| Formula | Space group | Case | Method | Remark | Result |
|---|---|---|---|---|---|
| AgAl₈ | I4/mmm, tetragonal | - | PET-OMAD-S (machine-learned potential) | - | shear modulus (VRH average) 35.93 GPa; isotropic Young's modulus in the Voigt–Reuss–Hill (VRH) scheme 94.17 GPa; c11 129.0 GPa; c12 56.74 GPa; c13 63.14 GPa; c33 122.1 GPa |
| Co₃PtNi₃(0001) surface | P6₃/m, hexagonal | 4.1 Å film | hybrid DFT (HSE06) | - | DOS within ~0.2 eV of EF 0.281 states/eV per atom; spin polarisation near the Fermi level -3.16 %; max. atomic spin moment ms 2.297 Bohr magnetons |
| Pd₄Ag₅ | C2/m, monoclinic | point defect In_{Pd} (next to 8 Ag and 4 Pd), 1 in 16 | r2SCAN+SOC | doubtful: it includes the strain energy of another functional's geometry | energy of substitution -0.94 eV |
| Sc₅AuAl₄(110) surface | P4/mmm, tetragonal | 9.5 Å film | hybrid DFT (HSE06) | - | workfunction 3.60 eV |
| LaAu₂ZnGa₂(101̄0) surface | P3̄m1, trigonal | 11.4 Å film | DFT (PBEsol) | - | DOS within ~0.2 eV of EF 0.561 states/eV per atom |
| Co₃Ga₂Ge₂(100) surface | Immm, orthorhombic | 9.7 Å film | hybrid DFT (HSE06) | - | theoretical VBM–CBM gap 0.00 eV |
| Ru₅Pt₄(001) surface | I4/mmm, tetragonal | 5.7 Å film | DFT (PBEsol) | - | workfunction 5.20 eV |
| BaSrSi | F4̄3m, cubic | - | MACE-MPA-0+D3(BJ) (machine-learned potential) | without LO-TO splitting | highest optical phonon frequency at Γ 176 1/cm |
| YAu₂Ga₂(100) surface | P4/nmm, tetragonal | 6.4 Å film | MS1 | doubtful: it includes the strain energy of another functional's geometry | surface energy γ 1.21 J/m2 |
| Sb2Se3 | - | S substituting for Se (site 1 of 2) in a sheet, 1 in 18 | HISS | - | theoretical largest energy gap near the Fermi level 1.944 eV; theoretical energy gap between occupied and unoccupied states 1.944 eV |
| Hf₃ZrSe₄H₈ | R3m, rhombohedral | - | hybrid DFT (HSE06) | - | theoretical VBM–CBM gap 1.07 eV |
| Cs₄TlCl₅(110) surface | I4, tetragonal | 22.7 Å film | DFT (PBEsol) | - | ionization potential 4.91 eV |
| ScAs3S6 | P21/m | P substituting for S (site 2 of 6), 1 in 24 | r2SCAN+D3(BJ) | - | theoretical largest energy gap near the Fermi level 0.295 eV; theoretical energy gap between occupied and unoccupied states 0.295 eV |
| CsVP₂S₇ | C2, monoclinic | point defect Ge_{P}, 1 in 6 | r2SCAN50 | - | theoretical largest energy gap near the Fermi level 4.487 eV; theoretical energy gap between occupied and unoccupied states 4.487 eV; net spin magnetization integrated over the cell 5 Bohr magnetons; max. atomic spin moment ms 1.935 Bohr magnetons |
| alpha-P₃N₅ | C2/c, monoclinic | - | hybrid DFT (HSE06) | - | a-axis lattice constant 8.123 Å; cell length b 5.864 Å; unit-cell parameter c 9.171 Å; β (conventional cell) 115.7 degrees |
| Cs₂SbOF₅ | I4mm, tetragonal | point defect Rb_{Cs}, 1 in 8 | r2SCAN+SOC | - | theoretical largest energy gap near the Fermi level 3.942 eV; theoretical energy gap between occupied and unoccupied states 3.942 eV |